[ωB97X-D3(BJ)] the gas-phase ligand exchange Ir(CH3)3F3 + Al(CH3)3 → Ir(CH3)4F2 + Al(CH3)2F: transition-state entropy at 298 K and 1 bar (relative to the separated reactants, doublet path) = -206.1 J/(mol K), zero-point contribution to the transition-state enthalpy (relative to the separated reactants, doublet path) = 8.4 kJ/mol
[HSE06 on r2SCAN geometries] amorphous gallium-zinc oxide (5:1 Ga:Zn), Zn atom (neighbours O at 1.91, 1.93, 2.00 and 2.03 Å; nearest metal Ga at 2.84 Å; 2.54 Å from the defect) at an O vacancy (charge +2; the missing O was bonded to 3 Ga and 1 Zn; nearest metals Ga at 1.9 Å, Ga at 2.3 Å, Zn at 2.5 Å, Ga at 2.8 Å and Ga at 3.0 Å) (remark: such values missed their lab check; a learned potential made the glass; includes a lasting rearrangement of the glass; the sign means little, as η is near 1): C_Q(⁶⁷Zn) = 18.4 MHz, quadrupole asymmetry parameter η = 0.98
[RPBE//rev-vdW-DF2] atomic Cl adsorbed on Si-terminated MnP-type RhSi(011) (axes b < a < c) precovered with 4.4 PF3 per nm², 1.58 nm² cell (remark: the same calculation in rev-vdW-DF2 missed its lab check on clean surfaces): adsorption energy E_ads (negative = bound) = -2.67 eV, change in adsorption energy relative to the clean surface (positive = weaker binding) = 0.62 eV
[optB86b-vdW on r2SCAN geometries] TiAlN2 in #141, interstitial cadmium diffusion, an ordered alloy (remark: not checked against measurements; a lower, disordered structure isn't counted): diffusion barrier along [100] = 2.02 eV, barrier to long-range 3D migration = 2.39 eV, formation energy of the highest transition state for Cd migration, referenced to bulk Cd = 14.03 eV
[GGA-PBEsol] Hf0.5Zr0.5O2 + 12.5 at.% La (cation basis), orthorhombic Pbca, antipolar, with 3.12% of O sites empty to balance the dopant charge, clamped to the polar phase's (001) plane at -2% biaxial strain, in its own lowest orientation, one quasi-random Hf14Zr14La4O62 cell (remark: not checked against measurements): energy with respect to the monoclinic-phase film = -30.0 meV per formula unit
[r²SCAN] θ-Al2O3, V_Al center, on the Al site with 4 O neighbours at a mean 1.77 Å, net spin 2 μB at charge -1 and 1 μB at charge -2, in a metastable form at charge -2 (remark: such values missed their lab check): lattice relaxation energy in charge state -1, starting from the relaxed structure of charge state -2 = 0.79 eV, Huang–Rhys factor in charge state -1, starting from the geometry of charge state -2 = 11, ħΩ (charge -1, -1/-2 configuration coordinate) = 58 meV, lattice relaxation energy in charge state -2, starting from the relaxed structure of charge state -1 = 0.85 eV, Huang–Rhys factor in charge state -2, starting from the geometry of charge state -1 = 12, ħΩ (charge -2, -1/-2 configuration coordinate) = 60 meV
[ωB97M-V/SMD//B3LYP-D4] the aqueous cleavage of the Al-O bond of Al(OH)2(H2O)-OSi(OH)3 (a cluster model of a silicate of Al) by HF, 3 further explicit waters, etchant at 1 mol/L, a path on which the metal first binds the new group (remark: this method missed its lab check; the metal has fewer neighbors than in many solids, so may react far more easily than its film; the metal may hold too few waters; ωB97M-V's barriers on metals are below measured ones; forms with a further bridge, which can be much lower, were left out): log10 of the pseudo-first-order Eyring rate constant per bond in s⁻¹ at 25 °C and 1 mol/L etchant = 4.8
[HSE] interstitial O atom close to the interface between SiO2 and 4H-SiC(11-20), 0.8 Å into the amorphous SiO2 from interface 1, bonded to 2 Si at charge +1, bonded to 2 Si at charge -2 (remark: one site in one model; its rebonding leaves an atom further out short of a bond; the defect moves or rebonds away from this site; a charge may be bound only by the small cell; its depth differs with its charge; this method missed its lab check): effective correlation energy U (negative for negative-U behavior), charge state 0 = 0.51 eV
[r2SCAN on r2SCAN+rVV10 geometries] silicon (100) surface in the 2×1 reconstruction with one hydrogen atom bonded to each dimer atom, adsorbed product of the step Si-H* + Sb(OEt)3 → Si-Sb(OEt)2* + EtOH, coverage 0.85 per nm² (remark: the product may have lower forms): vacuum-level shift upon adsorption (vs. the adsorbate-free surface) = -0.19 eV
[rev-vdW-DF2] bare Pt(111), ordered monolayer of the phosphonic acid C8H19O3P (R-PO(OH)2 → RPO3H* + ½ H2, R = octyl) (remark: not checked against measurements; a small difference, which magnifies errors; at one density or more, includes a rearrangement of the surface): differential reaction energy per molecule from 3.75 to 4.28 molecules/nm² (negative = favorable) = -0.9 eV, differential reaction energy per molecule from 4.28 to 5.00 molecules/nm² (negative = favorable) = -1.4 eV
[r²SCAN] amorphous In-Ga-Zn oxide (In:Ga:Zn = 5:1:6), O atom (bonded to 1 In and 3 Zn; 3.14 Å from the defect) (the lower in coupling of 2 such) at an O vacancy (charge 0; the missing O was bonded to 1 In, 1 Ga and 2 Zn; nearest metals Ga at 1.4 Å, Zn at 1.6 Å, Zn at 1.7 Å, In at 2.7 Å and Zn at 3.3 Å) (remark: such values missed their lab check; a learned potential made the glass): NQCC C_Q for ¹⁷O = -2.74 MHz, quadrupole asymmetry parameter η = 0.40
[r2SCAN+rVV10] a-Zn2SiO4, reaction Si-O + NH3 → Si-NH2 + H-O of one molecule with one Si-O bond, at one 1.65 Å bond picked for a low product, with the attacked Si bonded to 4 O, and the leaving O to 1 Si and 2 Zn at angles of 119° and 123° to the bond, at the transition state (remark: a learned potential made the glass; other bonds change too): QTAIM charge of the attacked Si center = 3.18 e, Bader charge on the leaving O atom = -1.27 e, Bader charge on the N atom of the molecule = -1.55 e, q_Bader(transferred H) = 0.48 e
[rev-vdW-DF2] one palladium atom incorporated in delta-phase Ni2Si at the nickel lattice site 3.8 Å below the (100) surface terminated by nickel, axes b < a < c (remark: this method missed its lab check on pure metals; the clean slab may be magnetic): formation energy of substitutional Pd on the Ni site, referenced to solid Pd and ferromagnetic solid Ni = 0.24 eV
[ωB97M-V//ωB97X-D3(BJ)] protonolysis reaction Pt(NH2)3F3(g) + NH3(g) → Pt(NH2)4F2(g) + HF(g) (remark: this method missed its lab check on transition metals' reaction enthalpies; spin-contaminated): ΔH_rxn at 298 K = 3.7 kJ/mol, ΔG_rxn (100 °C, 1 bar) = 3.7 kJ/mol, ΔG_rxn (200 °C, 1 bar) = 3.3 kJ/mol, ΔG_rxn (300 °C, 1 bar) = 2.8 kJ/mol, ΔG_rxn (400 °C, 1 bar) = 2.1 kJ/mol
[r²SCAN] 4H-SiC (space group P6₃mc) with 1.56% of the Si atoms replaced by Mn (7.6×10²⁰ cm⁻³), periodic array of neutral dopants, site beside 4 C (quasi-cubic), at the undoped r2SCAN lattice, a competing form, moved to the site beside 4 C (hexagonal), site symmetry 3m (remark: not checked against measurements): total energy relative to the favored structure with 3m site symmetry = 0.02 eV, mean NN distance dNN of Mn = 1.961 Å, length of the shortest bond to manganese = 1.953 Å, max. Mn NN distance = 1.964 Å, Mn displacement from the substitutional site = 0.01 Å, total moment μ_tot per dopant = 3 μB
[DD-r2SCAN] baddeleyite-type HfO2, C_O-Sc_Hf complex, in its lowest form at each charge (remark: the spin is unsure; not checked against measurements): ΔV_rel (q = +1, EF = EV) = -0.3 Å^3, ΔV_rel (q = +1, EF = EC) = 0.9 Å^3